- NaBiTe$_2$ [R3m]: PET-MAD-S 1.6 (machine-learned potential) bulk elastic modulus 28 GPa
- HgZrPd [P4/nmm]: DFT (r2SCAN) bulk elastic modulus 91 GPa
- Ca$_2$HfZrSb$_4$ [P2/m]: PET-OMat-S (machine-learned potential) bulk elastic modulus 56 GPa
- RuRhInSn [F-43m]: rev-vdW-DF2 bulk elastic modulus 170 GPa
- AgCuGa$_2$Se$_4$ [I-42m]: PET-MAD-S 1.6+D3(BJ) (machine-learned potential) bulk elastic modulus 63 GPa
- WCuAl [Imma]: EAM (force field) bulk elastic modulus 171 GPa
- YNi2Zn [R-3m]: SevenNet-l3i5 (machine-learned potential) bulk elastic modulus 101 GPa
- SnPtS$_2$Te$_2$ [P3m1]: HSE06+D3(BJ) bulk elastic modulus 46 GPa
- InAlSe2 [C2/c]: DFT (r2SCAN) bulk elastic modulus 20 GPa
- MnTe$_2$ [P-3m1]: BEEF-vdW bulk elastic modulus 27 GPa; vs expt.: MnTe2 (pyrite, Pa-3): bulk modulus 32.4 GPa
- HgRh$_2$O$_4$ [Fd-3m]: PET-MAD-S 1.6 (machine-learned potential) bulk elastic modulus 167 GPa
- Mg$_2$Cd$_4$S$_3$Se$_3$ [P3m1]: PET-MAD-S 1.6 (machine-learned potential) bulk elastic modulus 54 GPa
- KInS [Pnma]: PET-OMAD-S (machine-learned potential) bulk elastic modulus 30 GPa
- Ba$_2$Bi$_2$O$_2$TeS$_2$ [C2/m]: HSE12s bulk elastic modulus 29 GPa
- HfPt$_4$S$_{10}$ [C2/m]: rVV10 bulk elastic modulus 45 GPa
- TaTiCrRu [P4mm]: DFT-PBEsol bulk elastic modulus 229 GPa
- Hf4Ir4BiSb3 [P-43m]: MACE-MPA-0 (machine-learned potential) bulk elastic modulus 166 GPa
- MgGa2SeSTe2 [P1]: DFT-PBEsol bulk elastic modulus 34 GPa
- FeSnSi [I4/mmm]: PET-OMat-S (machine-learned potential) bulk elastic modulus 104 GPa
- SnSi$_3$CGe$_3$ [Amm2]: PET-OMAD-S (machine-learned potential) bulk elastic modulus 77 GPa
- MgZrRu$_4$ [F-43m]: DFT (LDA) bulk elastic modulus 229 GPa
- MgInBr$_2$Cl [P4/mmm]: DFT-PBEsol bulk elastic modulus 33 GPa
- Na$_3$TaSe$_2$Po$_2$ [Fmm2]: PET-MAD-S 1.6 (machine-learned potential) bulk elastic modulus 19 GPa
- Pd2AuCu [P4/mmm]: DFT-PBEsol bulk elastic modulus 189 GPa
- NaBiSn$_2$O$_6$ [R3]: DFT-PBEsol bulk elastic modulus 126 GPa
- Li3RhO4 [Cmmm]: DFT-PBEsol (remark: not the ground state) bulk elastic modulus 100 GPa
- BaSrSi [F-43m]: DFT (r2SCAN) bulk elastic modulus 26 GPa
- InCu$_3$S$_2$ [C2/m]: PET-OMat-S (machine-learned potential) bulk elastic modulus 39 GPa
- Hg$_2$Cd$_3$ [C2/m]: DFT (r2SCAN) (remark: doubtful: it relaxed to a cell whose proportions differ from the given one's by over 8%) bulk elastic modulus 47 GPa
- MnFe2 [Cmcm]: MEAM (force field) bulk elastic modulus 150 GPa
- TiNbGaAl [Pmmm]: DFT-PBEsol bulk elastic modulus 143 GPa
- Cr2AlGaS6 [Cm]: rVV10 bulk elastic modulus 47 GPa